DFT results

[CCSD(T)//ωB97X-D3(BJ)] gas-phase dissociative ionization e⁻ + S(OH)(OEt) → S(OH) + OEt⁺ (rearranged) + 2 e⁻ (remark: not checked against measurements): thermochemical threshold energy at 0 K = 9.09 eV
[DFT (r2SCAN)] wurtzite GaN with B on 20.8% of the cation sites, stress-free, one quasi-random Ga38B10N48 cell, single domain (remark: not checked against measurements): elastic constant C11 = 416 GPa, elastic constant C12 = 141 GPa, elastic constant C13 = 98 GPa, elastic constant C33 = 414 GPa, elastic constant C44 = 110 GPa
[RPBE//rev-vdW-DF2] NH3 adsorbed on the Al/Ir-terminated IrAl(110) surface (remark: the same calculation in rev-vdW-DF2 missed its lab check on binding energies): harmonic free energy of adsorption at 10 Pa (200 °C) = 0.66 eV, harmonic free energy of adsorption at 10 Pa (300 °C) = 0.88 eV, harmonic free energy of adsorption at 10 Pa (400 °C) = 1.10 eV
[ωB97M-V//ωB97X-D3(BJ)] the gas-phase dissociation CFClBrI⁺ → CFClBr⁺ + I (remark: not checked against measurements): dissociation energy at 0 K = 0.09 eV
[rev-vdW-DF2] SiHCl3* dissociation to SiCl3* and H* on Mo/Si-terminated t-MoSi2(110) (remark: not checked against measurements): reaction energy (each species adsorbed separately) = 0.02 eV
[DD-PBE0] a-In-Ga-Zn-O (In:Ga:Zn = 3:1:2) containing an H_i defect, 168-atom model no. 5 (remark: a learned potential made the glass; the activation energy is too high, to judge by measurements; the highest saddle's energy is only estimated): long-range migration barrier from the deepest site (charge +1) = 1.24 eV
[LAK on r2SCAN geometries] SiGe (F-43m) at a substitutional Ga doping level of 8.7×10²⁰ cm⁻³ (Ge-site dopant fraction x = 3.7%), ordered alloy phase, periodic dopants in the neutral charge state, undoped r2SCAN lattice vectors, spin-orbit effects omitted (remark: not checked against measurements): dopant scattering potential for holes (rms matrix element times cell volume, between states 0.65 Å⁻¹ apart and 0.43 eV from the band edge) = 41 eV Å³
[optB88-vdW//rev-vdW-DF2] splitting of surface-bound MoO(OH)Cl into surface-bound Mo(OH)Cl and one oxygen adatom on the (001) face of beta-Mo2N terminated by molybdenum and nitrogen (remark: the same calculation in rev-vdW-DF2 missed its lab check): activation barrier from the adsorbed reactant = 1.15 eV
[RPBE//rev-vdW-DF2] the reaction BH3* + Cl* → BH2* + HCl* on Mo(110) precovered with 8.9 Cl per nm², 1.12 nm² cell (remark: the layer rearranges into a higher form than its reference, and a lower one may exist): activation barrier from the separately adsorbed reactants = 0.82 eV, reverse activation barrier from the separately adsorbed products = 1.23 eV
[rev-vdW-DF2//r2SCAN+rVV10] amorphous SiO2 surface bearing 4.1 OH groups per nm², reaction Mo(CO)6 → Mo(CO)5* + CO at a full inhibitor layer of HCOOH (bound by HCOOH + OH* → CHO2* + H2O; 4.1 per nm²), 1.45 nm² supercell (remark: not checked against measurements; one patch of a glass that a learned potential made; the slab has a lower form): reaction energy (from the separated reactants to the adsorbed products) = 0.81 eV
[rev-vdW-DF2] single platinum adatom on the hydrogen-terminated (111) surface of silicon (one hydrogen atom per top-layer atom) (remark: the same calculation in r2SCAN+rVV10 missed its lab check on metal adatoms; it lies within the top layers, so is no ordinary adatom): adsorption energy from the free atom (negative if bound) = -4.594 eV
[RPBE//rev-vdW-DF2] CO adsorbed on Al/Ni-terminated NiAl(110) precovered with 4.3 CO per nm², 0.94 nm² cell (remark: the same calculation in rev-vdW-DF2 missed its lab check on clean surfaces): adsorption energy (negative if bound) = -0.80 eV, change in adsorption energy from the clean surface (positive if weaker) = 0.12 eV